Computed values

## orthorhombic Fe₆Pt₅Ni intermetallic [Immm, #71], V(Pt)⁰ defect (site 3 of 3), 36-atom simulation cell, with respect to the elemental phases
MACE-MPA-0 (machine-learned potential) results
ΔEf: 2.09 eV